First-principles data

[DFT (r2SCAN)] Th3Ni3Sn4 (I-43d): imaginary part of the dielectric constant due to interband transitions at 0.5 eV = 87, imaginary part of the dielectric constant due to interband transitions at 0.75 eV = 49, imaginary part of the dielectric constant due to interband transitions at 1 eV = 26, imaginary part of the dielectric constant due to interband transitions at 1.25 eV = 18, imaginary part of the dielectric constant due to interband transitions at 1.5 eV = 15, imaginary part of the dielectric constant due to interband transitions at 2 eV = 19
[DFT (r2SCAN)] CeRh2 (Fd-3m): imaginary part of the dielectric constant due to interband transitions at 0.5 eV = 74, imaginary part of the dielectric constant due to interband transitions at 0.75 eV = 70, imaginary part of the dielectric constant due to interband transitions at 1 eV = 53, imaginary part of the dielectric constant due to interband transitions at 1.25 eV = 68, imaginary part of the dielectric constant due to interband transitions at 1.5 eV = 52, imaginary part of the dielectric constant due to interband transitions at 2 eV = 29
[DFT (r2SCAN)] ScMgRhPd (F-43m): imaginary part of the dielectric constant due to interband transitions at 0.5 eV = 86, imaginary part of the dielectric constant due to interband transitions at 0.75 eV = 36, imaginary part of the dielectric constant due to interband transitions at 1 eV = 25, imaginary part of the dielectric constant due to interband transitions at 1.25 eV = 32, imaginary part of the dielectric constant due to interband transitions at 1.5 eV = 21, imaginary part of the dielectric constant due to interband transitions at 2 eV = 11
[DFT (r2SCAN)] Ca8Au2Bi (C2/m): imaginary part of the dielectric constant due to interband transitions at 0.5 eV = 52, imaginary part of the dielectric constant due to interband transitions at 0.75 eV = 40, imaginary part of the dielectric constant due to interband transitions at 1 eV = 29, imaginary part of the dielectric constant due to interband transitions at 1.25 eV = 25, imaginary part of the dielectric constant due to interband transitions at 1.5 eV = 19, imaginary part of the dielectric constant due to interband transitions at 2 eV = 10